Calculated properties

Crystal	Symmetry	System	Functional	Density of states within about 0.2 eV of the Fermi level [states/eV per atom]
BaLa3	R-3m, rhombohedral	(10-10) face, 10.8 Å thin film	r²SCAN	1.680